Calculated properties

AlN(0001), with NH2 on three in four of the top Al atoms and NH3 on the rest, then modified (NH2 replaced by F: 1.0 per nm²), recoil ejection of F from the surface, PKA: F with 1 F–Al bond to the surface, depth from topmost atom: 0.80 Å, E_PKA = 9.106 eV, direction: outward normal, cell: 1.00 nm², temperature: 0 K, one trajectory | r2SCAN molecular dynamics | strongest attractive force pulling the fluorine atom back towards the surface: 2.59 eV/Å | outward normal displacement of F at peak force: 0.45 Å | polar angle of the outgoing velocity as the F comes free: 1 deg | surface-parallel component of the F kinetic energy at escape: 0.00 eV | lattice kinetic energy as the departing F atom clears the slab: 0.47 eV | max. displacement in the slab as the F gets clear: 0.47 Å
amorphous HfO2 surface with 6.7 nm⁻² OH, modified by OH→F replacement at 3.3 nm⁻², recoil ejection of F from the surface, single trajectory, F bonded to 2 Hf atoms of the slab and 1.93 Å lower than the highest atom, given 9.932 eV of kinetic energy along the outward normal, 1.19 nm² supercell, T = 0 K | r2SCAN molecular dynamics (remark: the fragment may still share charge with the slab where its flight was stopped; a learned potential made the glass) | strongest attractive force pulling the fluorine atom back towards the surface: 3.47 eV/Å | outward normal displacement of F at peak force: 1.25 Å | polar angle of the outgoing velocity as the F comes free: 8 deg | surface-parallel component of the F kinetic energy at escape: 0.05 eV | lattice kinetic energy as the departing F atom clears the slab: 0.60 eV | max. displacement in the slab as the F gets clear: 0.79 Å
initially bare Al(111), then modified (added F: 1.2 per nm²), recoil ejection of F from the surface, kick along the outward normal to the F atom, which has 1 F-Al bond to the surface and is outermost, 0.83 nm² cell at 0 K, one trajectory after a recoil of 6.61 eV | r2SCAN molecular dynamics (remark: the fragment may still share charge with the slab where its flight was stopped) | strongest attractive force pulling the fluorine atom back towards the surface: 3.26 eV/Å | outward normal displacement of F at peak force: 0.36 Å | polar angle of the outgoing velocity as the F comes free: 0 deg | surface-parallel component of the F kinetic energy at escape: 0.00 eV | lattice kinetic energy as the departing F atom clears the slab: 0.19 eV | max. displacement in the slab as the F gets clear: 0.86 Å